KCdSbCl6(11-20) surface (P312, No. 149), thickness t = 13.7 Å
functional: DFT (PBEsol)
computed smallest direct gap: 3.286 eV